First-principles data

revPBE run on hcp Ru [P63/mmc], -2.4% biaxial strain in the (10-10) plane finished: density of states within about 0.2 eV of the Fermi energy = 0.782 states/eV per atom, mean Fermi velocity ⟨vF⟩ = 6.873 10⁵ m/s